Relaxed structures from a DFT study of a Si dangling bond (backed by three Si) near the interface of SiO2 on Si(001) (model 3)

They can include metastable forms and reference structures, such as a clean host or a free molecule. Learned potentials proposed many of the starting structures, and made any amorphous part.

A reaction's end (FH6O69Si133, net moment 1 μB), relaxed in HSE06:
209
Lattice="10.8886 0 0 0 10.8886 0 0.5359 0.1607 30.0152" pbc="T T T"
O 2.79 8.193 0.148
O 8.341 2.671 0.249
Si 4.431 4.117 0.644
Si 1.666 7.082 0.627
Si 3.868 9.335 0.642
Si 7.955 7.29 0.682
Si 1.338 1.321 0.766
Si 7.252 1.555 0.778
Si 9.489 3.693 0.844
Si 9.31 9.172 0.772
H 6.299 7.35 1.367
Si 2.823 5.397 1.865
Si 2.828 0.041 2.014
Si 8.431 5.444 1.974
Si 0.153 8.208 2.023
Si 5.693 2.773 2.068
Si 5.352 8.283 2.13
Si 8.299 10.836 2.096
Si 0.045 2.558 2.224
Si 4.248 1.386 3.347
Si 1.49 4.062 3.332
Si 6.984 4.182 3.405
Si 4.114 6.737 3.377
Si 9.726 6.799 3.388
Si 6.866 9.542 3.421
Si 1.477 9.574 3.407
Si 9.599 1.247 3.557
Si 2.86 2.727 4.705
Si 0.168 5.42 4.741
Si 5.55 5.467 4.748
Si 8.28 8.137 4.704
Si 2.808 8.151 4.732
Si 5.543 0.027 4.771
Si 8.277 2.742 4.774
Si 0.127 10.84 4.847
Si 1.497 1.373 6.104
Si 6.905 1.389 6.123
Si 4.202 4.085 6.093
Si 9.677 4.073 6.105
Si 1.48 6.799 6.118
Si 6.921 6.817 6.103
Si 4.181 9.517 6.089
Si 9.615 9.48 6.129
Si 8.291 5.433 7.437
Si 0.133 2.715 7.472
Si 5.55 2.737 7.468
Si 2.854 5.448 7.465
Si 10.987 8.133 7.469
Si 5.556 8.182 7.456
Si 2.832 10.881 7.452
Si 8.277 10.895 7.46
Si 4.187 1.367 8.796
Si 9.646 1.356 8.832
Si 1.496 4.074 8.818
Si 6.936 4.085 8.815
Si 4.211 6.814 8.832
Si 9.643 6.773 8.816
Si 1.462 9.516 8.805
Si 6.904 9.548 8.82
Si 8.271 8.147 10.129
Si 2.86 2.721 10.176
Si 8.28 2.724 10.192
Si 5.587 5.447 10.174
Si 11.014 5.418 10.163
Si 2.828 8.178 10.177
Si 5.535 10.926 10.161
Si 11.007 10.87 10.177
Si 1.505 1.346 11.516
Si 6.866 1.393 11.546
Si 4.236 4.082 11.534
Si 9.664 4.081 11.544
Si 1.489 6.767 11.518
Si 6.946 6.809 11.534
Si 9.614 9.489 11.49
Si 4.176 9.582 11.521
Si 10.948 8.084 12.826
Si 5.563 8.216 12.81
Si 8.203 10.834 12.803
Si 11.046 2.701 12.852
Si 2.899 5.446 12.884
Si 8.309 5.448 12.913
Si 2.839 10.918 12.944
Si 5.552 2.769 12.981
Si 9.588 1.306 14.055
Si 1.421 9.431 14.122
Si 1.551 4.048 14.212
Si 4.269 6.885 14.197
Si 6.872 9.517 14.245
Si 6.956 4.157 14.334
Si 9.648 6.788 14.319
Si 4.19 1.403 14.372
Si 10.869 10.746 15.374
Si 8.368 2.671 15.509
Si 2.808 8.17 15.509
Si 11.092 5.386 15.565
Si 5.754 5.756 15.643
Si 8.24 8.183 15.63
Si 3.031 2.969 15.742
Si 5.571 10.896 15.664
O 1.044 0.87 16.1
Si 10.098 3.645 16.753
Si 7.257 1.15 16.905
Si 4.204 4.622 16.85
Si 1.78 6.554 16.868
Si 3.997 9.622 16.88
Si 9.383 9.75 16.883
Si 0.807 2.009 17.224
O 2.321 2.601 17.228
Si 6.899 7.125 17.25
O 3 5.601 17.403
O 8.333 10.904 17.409
H 3.086 10.555 17.598
O 5.005 4.004 18.123
H 9.686 4.034 18.113
O 6.743 2.003 18.196
O 1.054 7.2 18.17
O 9.977 8.983 18.203
Si 5.367 8.531 18.381
O 11.178 1.242 18.548
Si 6.298 3.403 18.868
O 7.539 4.454 18.898
O 9.547 6.433 18.931
Si 10.605 7.67 18.926
Si 7.976 6.015 19.123
O 5.973 9.812 19.232
O 4.772 7.508 19.528
Si 10.914 1.231 20.135
O 5.829 3.112 20.368
O 11.042 8.119 20.414
O 9.329 1.163 20.506
O 0.665 2.585 20.699
O 7.725 6.313 20.713
Si 5.654 10.384 20.719
O 0.7 10.76 20.716
O 4.676 0.774 20.766
O 3.255 2.928 21.031
Si 4.573 7.652 21.134
Si 4.723 2.324 21.232
O 1.602 4.939 21.416
Si 10.942 9.422 21.363
O 7.047 10.856 21.355
O 3.055 7.233 21.481
O 4.92 9.187 21.535
Si 8.6 0.224 21.619
Si 1.786 3.321 21.586
O 9.366 9.691 21.626
O 5.541 6.682 21.979
Si 7.033 6.105 22.169
Si 2.344 6.052 22.323
O 6.998 4.546 22.623
O 5.237 2.508 22.757
O 0.808 9.149 22.753
O 8.748 0.923 23.056
O 1.528 2.804 23.089
O 3.483 5.231 23.123
O 1.353 6.685 23.42
O 7.748 6.943 23.357
Si 6.226 3.488 23.586
H 1.98 3.212 23.831
Si 0.686 8.06 23.934
O 10.042 7.757 24.249
O 7.236 2.557 24.428
Si 8.106 1.196 24.501
O 5.362 4.342 24.654
Si 3.947 5.105 24.653
Si 8.609 7.226 24.699
O 7.191 10.811 24.946
O 2.788 4.195 25.333
O 4.078 6.562 25.315
O 1.392 8.622 25.251
O 9.345 1.431 25.509
O 8.766 5.84 25.533
O 7.975 8.379 25.651
O 5.462 8.81 25.726
H 2.896 10.58 25.801
Si 6.895 9.553 25.932
O 0.788 2.693 26.126
Si 4.562 7.642 26.418
Si 2.188 9.44 26.391
Si 10.188 2.242 26.611
Si 2.048 3.57 26.622
O 9.392 3.612 26.951
Si 8.98 5.181 26.994
O 3.265 8.39 27.035
O 3.103 2.621 27.389
O 5.279 4.138 27.435
O 6.913 10.174 27.435
O 5.397 6.805 27.53
O 1.142 9.994 27.494
O 1.614 4.788 27.576
O 10.397 1.214 27.849
O 5.349 1.422 27.768
O 7.595 5.29 27.797
O 10.167 6.003 27.756
Si 4.568 2.809 28.038
Si 6.029 5.428 28.102
Si 6.144 0.213 28.512
Si 11.123 10.825 28.537
Si 0.577 5.496 28.587
O 10.046 9.824 29.22
O 1.38 6.683 29.333
F 7.705 7.502 29.298
O 5.111 10.172 29.349
O 7.201 0.918 29.5
O 4.453 3.107 29.625
O 10.956 4.382 29.632
O 5.789 5.349 29.713
O 1.129 0.429 29.78
H 2.442 2.533 29.94
